DFT results

Task: estimate the DFT-r2SCAN result for In4Te3 (Pnnm).
Answer: r2SCAN Boltzmann-transport lattice thermal conductivity κl along the best-conducting direction at 300 K 0.88 W m⁻¹ K⁻¹ and lattice thermal conductivity enhancement on isotopic purification at 300 K (r2SCAN) 0.4 %

Q: What does Boltzmann equation in r2SCAN+U give for FeS2O6 (iron(II) dithionate) (P-1) (remark: without scattering by spins)?
A: The κ_lat anisotropy ratio (max/min) at 300 K from BTE calculations using r2SCAN with a Hubbard U correction is 1.57, the lowest directional κL at 300 K (r2SCAN+U, phonon BTE) is 1.67 W m⁻¹ K⁻¹ and the average κ_lat (r2SCAN+U, 300 K) is 2.08 W m⁻¹ K⁻¹.